Within r2SCAN+rVV10, orthorhombic KNa<sub>2</sub>TaS<sub>4</sub> (space group Pmn2<sub>1</sub>) is found to have a mean Bader charge (K) of 0.83 e, a mean Bader charge (Na) of 0.87 e, a mean Bader charge (Ta) of 2.10 e and a mean Bader charge (S) of -1.17 e.

Within DFT-r2SCAN, monoclinic Sr<sub>6</sub>Mg<sub>2</sub>P (space group P2<sub>1</sub>/c) is found to have an electrons per atom (filled shells, P 3p) of 5.0 and a band centre from the Fermi level (filled shells, P 3p) of -2.38 eV.

tetragonal LaNiAlN (space group P4/nmm) was studied in DFT-r2SCAN, where its unscreened plasma energy of free electrons equals 4.08 eV, its least unscreened plasma energy over polarisations equals 3.88 eV, its lowest plasmon equals 11.36 eV, its sunlight absorbed by an opaque piece equals 56 %, its daylight through a 10 nm film equals 46 % and its width of hyperbolic range equals 0.00 eV.

trigonal LaMgZn<sub>2</sub>Si<sub>2</sub> (space group P-3m1) was studied in DFT-r2SCAN, where its absorption of a small sphere in water (400 to 700 nm) equals 11 μm²/μm³ and its absorption of a small sphere in water (700 to 1350 nm) equals 5.6 μm²/μm³.

K5SnAs3 (space group P21/c) was studied in r2SCAN+rVV10, where its electron mass (along b) equals 0.19 m_e, its electron mass (at 16° from [10−1]) equals 0.20 m_e and its electron mass (at 23° from [101]) equals 0.24 m_e.

cubic Zr<sub>7</sub>Bi (space group Fm-3m) was studied in DFT-r2SCAN, where its nearest neighbours (Zr–Bi) equals 3.20 Å and its nearest neighbours (Zr–Zr) equals 3.20 Å.

Within r2SCAN + SOC, monoclinic Cs<sub>2</sub>MoO<sub>2</sub>S<sub>2</sub> (space group C2/c) is found to have a r2SCAN gap with the coupling of 2.46 eV.

Within DFT-r2SCAN, hexagonal CeRhPbH<sub>2</sub> (space group P6<sub>3</sub>/mmc) is found to have a site moments (Ce) of 0.98 μB.